Calculated properties

| crystal | case | method | remark | result |
|---|---|---|---|---|
| one Ta atom on free-standing pristine monolayer 1H-MoSe2 | where it lands, in a periodic sheet of 81 atoms | HSE06+rVV10 on r²SCAN+rVV10 geometries | - | E_HOMO − E_vac (atom side) -4.69 eV; LUMO energy relative to the vacuum level on the atom's side -3.74 eV |
| one Cu atom on a free-standing trigonal-prismatic (1H) MoS2 monolayer lacking one S atom in the upper face and the S atom directly beneath it | adsorption site, 79-atom periodic sheet | HSE06+rVV10 on r²SCAN+rVV10 geometries | - | E_HOMO − E_vac (atom side) -5.56 eV; LUMO energy relative to the vacuum level on the atom's side -4.46 eV |
| single Al atom on S-deficient freestanding monolayer 1H-WS2, one S atom removed from the top surface | adsorption from the upper side, 80 sheet atoms per supercell | r²SCAN+rVV10 | - | E_HOMO − E_vac (atom side) -5.55 eV; LUMO energy relative to the vacuum level on the atom's side -4.74 eV |
| isolated Ir atom on free-standing monolayer 1H-MoS2 with one Nb-for-Mo substitution | adsorption site, 81-atom periodic sheet | r²SCAN+rVV10 | - | E_HOMO − E_vac (atom side) -5.63 eV; LUMO energy relative to the vacuum level on the atom's side -4.93 eV |
| single Ca atom on freestanding 1H-WS2 monolayer with two adjacent S column vacancies (four S atoms missing) | adsorption site, 77-atom periodic sheet | r²SCAN+rVV10 | - | E_HOMO − E_vac (atom side) -4.83 eV; LUMO energy relative to the vacuum level on the atom's side -4.06 eV |
| single Al atom on unsupported monolayer hexagonal BN with one B vacancy at 2% equibiaxial tensile strain | adsorption site, 71-atom periodic sheet | HSE06+rVV10 on r²SCAN+rVV10 geometries | - | E_HOMO − E_vac (atom side) -6.57 eV; LUMO energy relative to the vacuum level on the atom's side -1.12 eV |
| Mo single atom + V_S(top) in free-standing 1T-PtS2 monolayer | adsorption from the upper side, 47 sheet atoms per supercell | r²SCAN+rVV10 | - | E_HOMO − E_vac (atom side) -6.06 eV; LUMO energy relative to the vacuum level on the atom's side -5.48 eV |
| one Sn atom on free-standing monolayer 1H-MoS2 with a vacancy of one Mo and all its six S neighbours | where it lands, in a periodic sheet of 74 atoms | HSE06+rVV10 on r²SCAN+rVV10 geometries | - | E_HOMO − E_vac (atom side) -6.21 eV; LUMO energy relative to the vacuum level on the atom's side -5.23 eV |
| free-standing monolayer 1H-MoSe2 with two Se vacancies, one in each face and as close as they can be | laterally periodic 79-atom layer | HSE06+rVV10 on r²SCAN+rVV10 geometries | - | highest occupied molecular orbital (HOMO) energy with respect to vacuum -5.84 eV; absolute LUMO level on the vacuum scale -4.25 eV |
| one Sb atom on free-standing monolayer 1H-MoS2 with a 21.8° tilt boundary of pentagons and heptagons, with S-S bonds | where it lands, in a periodic sheet of 120 atoms | HSE06+rVV10 on r²SCAN+rVV10 geometries | the cell has a second, opposite boundary | E_HOMO − E_vac (atom side) -5.55 eV; LUMO energy relative to the vacuum level on the atom's side -5.16 eV |
| single Cu adatom on freestanding single-layer h-BN with an B-centred tetravacancy (central B and its three neighbours removed) | adsorption site, 68-atom periodic sheet | HSE06+rVV10 on r²SCAN+rVV10 geometries | - | E_HOMO − E_vac (atom side) -2.95 eV; LUMO energy relative to the vacuum level on the atom's side -2.11 eV |
| isolated Cs atom on suspended pristine bilayer SiO2 (hexagonal) | adsorption site, 84-atom periodic sheet | HSE06+rVV10 on r²SCAN+rVV10 geometries | - | E_HOMO − E_vac (atom side) -1.96 eV; LUMO energy relative to the vacuum level on the atom's side -1.81 eV |
| one Ag atom on free-standing pristine monolayer GaSe | where it lands, in a periodic sheet of 64 atoms | r²SCAN+rVV10 | - | E_HOMO − E_vac (atom side) -4.23 eV; LUMO energy relative to the vacuum level on the atom's side -3.78 eV |
| K single atom on pristine GaS monolayer, free-standing | adsorption site, 64-atom periodic sheet | HSE06+rVV10 on r²SCAN+rVV10 geometries | the spin state depends on the k-mesh | E_HOMO − E_vac (atom side) -2.56 eV; LUMO energy relative to the vacuum level on the atom's side -2.30 eV |
| single Au atom on free-standing monolayer 1H-MoTe2 with a single Mo vacancy | adsorption site, 62-atom periodic sheet | HSE06+rVV10 on r²SCAN+rVV10 geometries | - | E_HOMO − E_vac (atom side) -5.01 eV; LUMO energy relative to the vacuum level on the atom's side -4.26 eV |
| Ag single atom + V_Se(top) in free-standing 1T-HfSe2 monolayer | adsorption from the upper side, 47 sheet atoms per supercell | r²SCAN+rVV10 | the spin state depends on the k-mesh | E_HOMO − E_vac (atom side) -4.91 eV; LUMO energy relative to the vacuum level on the atom's side -4.80 eV |
| lone titanium adatom on suspended monolayer 1H-MoSe2 with one Mo and three of its coordinating Se atoms missing, cut from the upper surface | adsorption from the upper side, 77 sheet atoms per supercell | HSE06+rVV10 on r²SCAN+rVV10 geometries | - | E_HOMO − E_vac (atom side) -5.74 eV; LUMO energy relative to the vacuum level on the atom's side -4.72 eV |
| single Ru atom on free-standing monolayer 1H-MoS2 with a V_MoS6 vacancy complex (one Mo and its six S neighbours missing) | adsorption site, 74-atom periodic sheet | r²SCAN+rVV10 | - | E_HOMO − E_vac (atom side) -5.82 eV; LUMO energy relative to the vacuum level on the atom's side -5.54 eV |
| one Nb atom on free-standing monolayer 1H-WS2 with one S vacancy in the upper face | where it lands from above, in a periodic sheet of 80 atoms | HSE06+rVV10 on r²SCAN+rVV10 geometries | - | E_HOMO − E_vac (atom side) -5.23 eV; LUMO energy relative to the vacuum level on the atom's side -3.59 eV |
| one Ga atom on free-standing monolayer 1H-MoS2 with two S vacancies, one in each face and as close as they can be | where it lands, in a periodic sheet of 79 atoms | r²SCAN+rVV10 | - | E_HOMO − E_vac (atom side) -5.29 eV; LUMO energy relative to the vacuum level on the atom's side -4.73 eV |
| one lithium atom on an unsupported 1H-WS2 monolayer with two neighbouring sulfur vacancies on the upper side | adsorption from the upper side, 79 sheet atoms per supercell | HSE06+rVV10 on r²SCAN+rVV10 geometries | - | E_HOMO − E_vac (atom side) -5.01 eV; LUMO energy relative to the vacuum level on the atom's side -4.11 eV |
| single Ag atom on suspended monolayer h-BN with a six-atom nanopore (one ring missing), 6 rim atoms each saturated by one H | adsorption site, 72-atom periodic sheet | r²SCAN+rVV10 | - | E_HOMO − E_vac (atom side) -4.52 eV; LUMO energy relative to the vacuum level on the atom's side -3.38 eV |
| single Re atom on freestanding pristine monolayer MoTe2 in the 1H phase | adsorption site, 63-atom periodic sheet | r²SCAN+rVV10 | - | E_HOMO − E_vac (atom side) -4.66 eV; LUMO energy relative to the vacuum level on the atom's side -3.98 eV |
| one Cr atom on free-standing pristine monolayer GaS | where it lands, in a periodic sheet of 64 atoms | HSE06+rVV10 on r²SCAN+rVV10 geometries | - | E_HOMO − E_vac (atom side) -5.45 eV; LUMO energy relative to the vacuum level on the atom's side -3.55 eV |
| Ni single atom on a free-standing 1H-WS2 monolayer with a single O-for-S substitution in the top S layer | adsorption from the upper side, 81 sheet atoms per supercell | HSE06+rVV10 on r²SCAN+rVV10 geometries | - | E_HOMO − E_vac (atom side) -5.75 eV; LUMO energy relative to the vacuum level on the atom's side -3.74 eV |
| single Li atom on unsupported monolayer hexagonal BN with one B vacancy at 2% equibiaxial tensile strain | adsorption site, 71-atom periodic sheet | HSE06+rVV10 on r²SCAN+rVV10 geometries | - | E_HOMO − E_vac (atom side) -6.15 eV; LUMO energy relative to the vacuum level on the atom's side -4.11 eV |
| single Co atom on freestanding pristine monolayer 1T-PtSe2 | adsorption site, 48-atom periodic sheet | r²SCAN+rVV10 | the spin state depends on the k-mesh | E_HOMO − E_vac (atom side) -4.66 eV; LUMO energy relative to the vacuum level on the atom's side -4.38 eV |
| single Cu atom on free-standing monolayer 1H-MoSe2 with a V_MoSe6 vacancy complex (one Mo and its six Se neighbours missing) | adsorption site, 74-atom periodic sheet | HSE06+rVV10 on r²SCAN+rVV10 geometries | the spin state depends on the k-mesh | E_HOMO − E_vac (atom side) -5.74 eV; LUMO energy relative to the vacuum level on the atom's side -5.17 eV |
| free-standing pristine monolayer 1H-MoS2 | - | r²SCAN+rVV10 | - | highest occupied molecular orbital (HOMO) energy with respect to vacuum -6.17 eV; absolute LUMO level on the vacuum scale -4.39 eV |
| Ni single atom on pristine InSe monolayer, free-standing | adsorption site, 64-atom periodic sheet | HSE06+rVV10 on r²SCAN+rVV10 geometries | - | E_HOMO − E_vac (atom side) -6.04 eV; LUMO energy relative to the vacuum level on the atom's side -4.15 eV |
| one Sn atom on free-standing monolayer h-BN with a four-atom hole (one N and its three neighbours) | where it lands, in a periodic sheet of 68 atoms | HSE06+rVV10 on r²SCAN+rVV10 geometries | - | E_HOMO − E_vac (atom side) -6.53 eV; LUMO energy relative to the vacuum level on the atom's side -4.89 eV |
| single Ag atom on Se-deficient freestanding monolayer 1H-WSe2, one Se atom removed from the top surface | adsorption from the upper side, 80 sheet atoms per supercell | r²SCAN+rVV10 | - | E_HOMO − E_vac (atom side) -4.40 eV; LUMO energy relative to the vacuum level on the atom's side -3.97 eV |